First-principles data

| compound | system | functional | remark | IR intensity per cell from the dynamic dipole normal to the surface [km/mol] |
|---|---|---|---|---|
| Q³ α-cristobalite SiO₂(101) surface (4.9 SiOH nm⁻²) | band of the antisymmetric deformation of CH3 bonded to C (2 modes per cell) at the reacting site after the step O-MoCl4* + AlEt3 → O-MoEtCl3* + AlEt2Cl (earlier: MoCl5 binds at O-H and loses Cl as HCl), slab model with a cell area of 1.6 nm² | rev-vdW-DF2 | not checked against measurements; the product may have lower forms | 0.3 |